Crystal	Symmetry	Functional	Formation energy from the elements [eV per atom]
Fe2AuBr8	C2/m	r2SCAN+U+rVV10	-0.43
eta-carbide W6Fe6C	-	r2SCAN meta-GGA	0.05
tetragonal Ca2Pd3CuAs4	P-4m2, #115	r2SCAN meta-GGA	-0.72
tetragonal CsEuI2Cl	P4/mbm, #127	r2SCAN+rVV10	-2.08
orthorhombic La2Rh4Sn3	Cmce, #64	r2SCAN meta-GGA	-0.82
scheelite-type NaGdW2O8	I-4, #82	r2SCAN meta-GGA	-2.73
monoclinic BaSnGeO5	C2/c, #15	r2SCAN meta-GGA	-2.25
orthorhombic C6H4F2O	P212121, #19	r2SCAN+rVV10	-0.47